Calculated properties

1. orthorhombic SnSO in Imma, #74: MACE-MPA-0 (machine-learned potential) (remark: doubtful: the cell and its end members may not have kept one structure) mixing energy relative to SnS₂ and SnO₂ in the Fd-3m structure 87.14 meV/atom